Calculated properties

| Formula | Symmetry | Case | Functional | Remark | Result |
|---|---|---|---|---|---|
| InAlP2 (P-4m2) with Be on 12.5% of the In sites (1.4×10²¹ cm⁻³) | - | ordered alloy, periodic array of neutral dopants, at the undoped r2SCAN lattice, no spin-orbit coupling | TASK on r2SCAN geometries | the same calculation in HSE06 missed its lab check | optical effective mass (undoped host with as many holes in jellium) 0.684 m_e; unscreened plasma energy (undoped host with as many holes in jellium) 1.66 eV |
| sinoite (disilicon dinitride oxide) | - | B_Si–P_Si, most stable geometry for each charge state | DD-r2SCAN | not checked against measurements | relaxation volume (charge 0) -7.6 Å³; slope of the formation energy with tensile biaxial strain in the (001) plane (charge 0) 28 meV/%; slope of the formation energy with tensile strain under uniaxial stress along [100] (charge 0) -64 meV/% |
| the intermediate in the aqueous cleavage of the Ga-N bond of Ga(OH)2(H2O)-NHGa(OH)2(H2O) (a cluster model of GaN) by HF with H3O⁺ | - | 3 further explicit waters, etchant at 1 mol/L, its parts already together, a path on which the metal first binds the new group; at this point: with the bond whole and a new group other than water on the metal | B3LYP-D4/C-PCM | - | angle between the new bond and the bond to the leaving group 173 degrees |
| Si dangling bond (backed by two O and one Si) with added S near the interface of SiO2 on Si(001) (model 2) | - | depth in a-SiO2 = 0.9 Å, relative to interface 1 | TASK | one site in one model; one charge is only metastable; a lower structure may be missing; the passivant also bonds to other atoms; includes a wider rearrangement of the stack; its rebonding leaves an atom further out short of a bond; the same calculation in HSE06 missed its lab check | transition level above valence band of Si (+1/0) -2.19 eV |
| SnO2 | P42/mnm | cleavage on the (100) plane, rutile-type structure, cut between atomic planes 0.53 Å apart, with O outermost on both sides | DFT-r2SCAN | not checked against measurements | relaxed work of separation (both faces together, in the 1×1 cell) 2.90 J/m²; rigid work of separation (both faces together, unrelaxed) 3.52 J/m²; peak traction (in rigid separation) 27.5 GPa; opening at the peak traction 0.49 Å; rigid work of separation per broken bond 1.68 eV |
| NiF2(110) surface | - | reaction Ni(OCH3)* + F* → Ni vacancy + NiF(OCH3)(g) at a top Ni atom (originally bonded to 5 F), lateral cell area of 1.20 nm² | ωB97M-V//r2SCAN+rVV10 | not checked against measurements | desorption energy of the etch product 5.84 eV |
| iridium monosilicide (IrSi) | Pnma | Pt diffusing by the vacancy mechanism, substitutional on the Ir site, paired with an Ir vacancy, b < a < c setting, chemical potentials limited by the elemental phases or spontaneous vacancy formation, competing compounds neglected | RPBE on r2SCAN geometries | the same calculation in r2SCAN missed its lab check; an upper bound; diffusion in real samples may be far faster | activation energy of diffusion with equilibrium vacancies (Ir-rich) 4.39 eV; activation energy of diffusion with equilibrium vacancies (Si-rich) 3.06 eV |
| amorphous In-Ga oxide (In:Ga = 3:1) | - | In atom (bonded to 5 O at 2.06 to 2.16 Å) (the lower in coupling of 2 such), defect-free, quenched sample 7 | LAK on r2SCAN geometries | such values missed their lab check, which had only other elements; a learned potential made the glass | quadrupole coupling C_Q of ¹¹⁵In 178 MHz |
| gaseous AsH2Ph | - | name: phenylarsine | G0W0@ωB97X-D3(BJ)//ωB97X-D3(BJ) | - | binding energy of occupied level 7 (counted from the highest, with levels of like energy grouped) 13.7 eV; binding energy of occupied level 8 (counted from the highest, with levels of like energy grouped) 14.6 eV; binding energy of occupied level 9 (counted from the highest, with levels of like energy grouped) 15.4 eV; binding energy of occupied level 10 (counted from the highest, with levels of like energy grouped) 17.1 eV; binding energy of occupied level 11 (counted from the highest, with levels of like energy grouped) 19.0 eV; binding energy of occupied level 12 (counted from the highest, with levels of like energy grouped) 19.8 eV |
| gas-phase insertion pathway from SiH3N(CH3)2 + SiHCl to CH3N(CH3)SiH2SiH2Cl | - | - | CCSD(T)//ωB97X-D3(BJ) | - | reaction enthalpy at 298 K -182.3 kJ/mol |
| a-InZnO (In:Zn = 1:3) | - | In atom (neighbours O at 2.05, 2.13, 2.22, 2.23, 2.28 and 2.44 Å; nearest metal In at 3.20 Å; 2.62 Å from the defect) at interstitial H (charge +1; as a hydroxyl; nearest metals Zn at 2.4 Å, In at 2.5 Å, Zn at 2.5 Å, In at 2.6 Å and Zn at 3.0 Å) | LAK on r2SCAN geometries | such values missed their lab check, which had only other elements; a learned potential made the glass | quadrupole coupling C_Q of ¹¹⁵In 269 MHz; field-gradient asymmetry η 0.69 |
| *MoOCl4 → *MoCl4 + *O on Mo(321) predosed with chlorine to 7.2 atoms nm⁻² | - | simulation cell of 1.11 nm² in the surface plane | r2SCAN+rVV10//rev-vdW-DF2 | the same calculation in rev-vdW-DF2 missed its lab check on clean surfaces' barriers; the layer rearranges into a higher form than its reference, and a lower one may exist; the clean surface's value is doubtful; further bonds break past the saddle | energy of the transition state less that on the clean surface, both relative to the gas 3.86 eV |
| adsorbed Co monomer on Au(111) stretched biaxially by 3% | - | - | transition-state theory on RPBE with r2SCAN+rVV10's prefactor | not checked against measurements; the prefactor is assumed, and may be tenfold off; only a scale, as the barrier is under 3 kT | rate per path of exchange with a surface atom (400 °C) 1.9e+11 s⁻¹ |
| SiO2(101) (α-cristobalite, 4.9 single silanols/nm²) | - | band of the O-H stretch of hydrogen-bonded OH bonded to Si (one mode per cell) at the reacting site after the step O-SiMe3* + MoO2Cl2 → O-MoO2Cl* + SiMe3Cl (earlier: SiMe3(NMe2) binds at O-H and loses NMe2 as HNMe2), lateral cell size 1.6 nm² | DFT-PBEsol | the product may have lower forms | mean length of the stretching bonds 0.992 Å |
| cubic boron nitride | - | Br_i diffusion, path: the lowest for long-range travel, charge +1 | DFT-PBEsol | not checked against measurements | migration barrier 5.27 eV; migration volume (positive if pressure raises the barrier) 0.5 Å³; slope of the migration barrier with tensile biaxial strain in the (001) plane (minimum over orientations) -163 meV/%; slope of the migration barrier with tensile biaxial strain in the (001) plane (maximum over orientations) 55 meV/%; slope of the migration barrier with tensile strain under uniaxial stress along [110] (minimum over orientations) -159 meV/%; slope of the migration barrier with tensile strain under uniaxial stress along [110] (maximum over orientations) 192 meV/% |
| polar Pca2_1 Hf0.5Zr0.5O2(111) slab between the (0001) faces of two ruthenium electrodes shorted together | - | 6 cation planes thick, ordered alloy, hcp Ru strained to fit the film, abrupt single-domain model, polarization counted from cubic fluorite, with Hf in place of all the outermost cations at its top interface, polarized away from the top interface | RPBE on r2SCAN+rVV10 geometries | the same calculation in HSE06 missed its lab check | electron barrier (interface that the polarization points away from) 1.56 eV; electron barrier (interface that the polarization points toward) 1.83 eV; hole barrier (interface that the polarization points away from) 2.58 eV; hole barrier (interface that the polarization points toward) 2.31 eV |
| bare, unpassivated amorphous HfO2 | - | Cl atom (in Cl3Hf; bonded to Hf, and to Hf of the surface) of reacted HfCl4 (split into Cl3Hf (on Hf and O) and Cl (on Hf)), adsorbed at an areal density of 0.84/nm² | HSE06 ΔSCF on r2SCAN+rVV10 geometries | not checked against measurements; one small patch, and a learned potential made the glass; other products may be lower | core-level Cl 2p3/2 binding-energy shift (relative to Cl bonded to Hf in gaseous HfCl4) -1.08 eV |
| clean Si(001)-(2×1) apart from the reaction site | - | reaction Si2H5* → SiH(SiH3)* + H* (decomposition of an adsorbed fragment; the group's H moves to a surface Si atom that is two bonds from its site, and its Si atom bonds to a surface Si atom that is two bonds from its site) at the two atoms of one dimer (Si-Si2H5 and Si-H), 2.36 nm² slab cell | HSE06-D3(BJ)//r2SCAN+rVV10 | not checked against measurements; a bare dimer is flat rather than buckled in some state; its electronic state is in doubt; other bonds change too; the reference surface relaxed to a lower form | reaction energy -0.44 eV |
| wurtzite aluminium nitride | - | Ca_Al–Li_Al, charge -2, spin 1/2, about Cs symmetry, nucleus: Al with 4 N at 1.88 to 1.91 Å, 3.21 Å from the atom with the most spin | DD-PBE0 on HSE06 geometries | the isotropic part lacks core polarization | isotropic ²⁷Al hyperfine coupling a 1.07 MHz; axial ²⁷Al hyperfine coupling b (A∥ = a + 2b) 0.63 MHz |
| first transition state in the aqueous oxidation of the Si-Si bond of SiF3-SiH2CH3 (a cluster model of carbon-doped silicon) by peracetic acid | - | 3 further explicit waters, etchant at 1 mol/L, multistep oxidation; at this point: Si-O forms and H transfer | B3LYP-D4/C-PCM | - | Si-Si distance (bond to the leaving group) 2.342 Å; magnitude of the imaginary frequency 352 cm-1; Si-O distance (forming bond) 2.084 Å; angle between the forming bond and the bond to the leaving group 89 degrees |
| p(2×2) asymmetric-dimer phase of clean Si0.5Ge0.5(100) | - | C atom (bonded to 2 F and C, and to Ge of the surface) of intact adsorbed hexafluorobutadiene, adsorbed at an areal density of 0.82/nm² | PBEsol ΔSCF on r2SCAN+rVV10 geometries | its lab check passed, but had no case like this; one random arrangement of the alloy | core-level C 1s binding energy (from the vacuum level of the adsorbate-free surface, calibrated to one measured line) 293.47 eV |
| zirconium(IV) carbide (ZrC) | Fm-3m | solute Pd atoms, chemical-potential range limited by precipitation of the pure elements or by vacancies forming spontaneously, without other compounds as competing phases | optB86b-vdW on r2SCAN geometries | not checked against measurements | equilibrium activation energy of diffusion as an interstitial, from its most stable site (Zr-rich) 5.73 eV; equilibrium activation energy of diffusion as an interstitial, from its most stable site (C-rich) 4.63 eV |
| surface reaction CHOH_ads → HCO_ads + H_ads on Ti5Si3(0001), Si/Ti termination | - | - | harmonic transition-state theory on optB88-vdW//rev-vdW-DF2 | the same calculation in rev-vdW-DF2 missed its lab check on barriers; the program warned about an electronic state | log10 of the forward rate constant in s⁻¹ (200 °C) 8.4; log10 of the forward rate constant in s⁻¹ (300 °C) 9.3; log10 of the forward rate constant in s⁻¹ (400 °C) 9.9; log10 of the backward rate constant in s⁻¹ (300 °C, per site at unit coverages) -11.7 |
| protonolysis reaction SiCl3I(g) + HI(g) → SiCl2I2(g) + HCl(g) | - | - | r2SCAN-D4//ωB97X-D3(BJ) | the same calculation in ωB97M-V missed its lab check on activation energies | activation enthalpy at 298 K (from separated reactants, singlet path) 157.9 kJ/mol |
| baddeleyite (zirconium(IV) oxide) | - | point defect Pb_Zr, charge +1, spin 1/2, about C1 symmetry, nucleus: O with 3 Zr at 2.06 to 2.14 Å, 4.94 Å from the atom with the most spin | PBEsol on HSE06 geometries | - | isotropic ¹⁷O hyperfine coupling a -2.79 MHz; axial ¹⁷O hyperfine coupling b (A∥ = a + 2b) -7.29 MHz; quadrupole coupling eQVzz/h of ¹⁷O 0.88 MHz; net spin on the atom (in its Voronoi cell) 0.047 electrons |
| single Au adatom on uncoated GaAs(110) | - | - | DFT-PBEsol | the same calculation in r2SCAN+rVV10 missed its lab check on metal adatoms | adsorption energy from the free atom (negative if bound) -2.506 eV |
| zinc-blende AlAs | F-43m | O on As's site next to a vacancy of Al, charge 0, C3v symmetry, local vibrational mode: the 2nd highest of 5 | PBEsol at r2SCAN's lattice | the ground state's spin is unsure; may lie within the host's longitudinal optical band | harmonic wavenumber (64-site cell, one k-point) 409 cm-1 |
| diffusion of the interstitial N along the (211) twin boundary in C11b WSi2 | - | - | DFT-PBEsol | not checked against measurements | segregation energy from the same defect in bulk WSi2 (negative if bound) -1.78 eV |
| organosilicate glass (SiCOH) with CH2 as a quarter of its bridges (modelled as Si32C16O48H32) | - | reaction Si-O + H2S → Si-SH + H-O of one molecule with one Si-O bond, at one 1.62 Å bond picked as typical, with the attacked Si bonded to 3 O and 1 C, and the leaving O to 2 Si at an angle of 133° to the bond | r2SCAN+rVV10 | the glass is a bond-switching model | zero-point correction to the energy of the molecule beside the bond before it reacts (relative to the free gas and the empty glass) 0.06 eV |
| capacitor at V = 0 (film: wurtzite AlN (0001), both electrodes: TiN (111) with Ti termination) | - | 8 cation planes thick, rock-salt TiN strained to fit the film, abrupt single-domain model, with 1 N added for each outermost cation at its top interface, at the bottom electrode | r2SCAN+rVV10 | this method missed its lab check; an electrode reconstructed; includes any change in the interface's bonding | change in the electron barrier on polarization switching (pointing away from the electrode minus toward it) -0.45 eV; effective screening length -0.015 Å |
| bare β-Ga2O3(010) | - | O atom (bonded to H and C, and to Ga of the surface; donating an H bond to O) of intact adsorbed EtOH, coverage 0.73 per nm² | HSE06 ΔSCF on r2SCAN+rVV10 geometries | its lab check passed, but had no case like this; the surface is metastable, as it has a lower form | core-level O 1s binding energy (from the vacuum level of the adsorbate-free surface, calibrated to one measured line) 538.76 eV; core-level O 1s binding-energy shift (relative to the substrate's own line) 2.47 eV |
| bond scission of adsorbed POF3 that gives PF3* and O* on rhodium (100) | - | - | harmonic transition-state theory on r2SCAN+rVV10//rev-vdW-DF2 | the same calculation in rev-vdW-DF2 missed its lab check on barriers | log10 of the forward rate constant in s⁻¹ (200 °C) 10.7; log10 of the forward rate constant in s⁻¹ (300 °C) 11.1; log10 of the forward rate constant in s⁻¹ (400 °C) 11.4; log10 of the backward rate constant in s⁻¹ (300 °C, per site at unit coverages) 6.1; log10 of the reaction probability per collision from the gas (300 °C) 0.0 |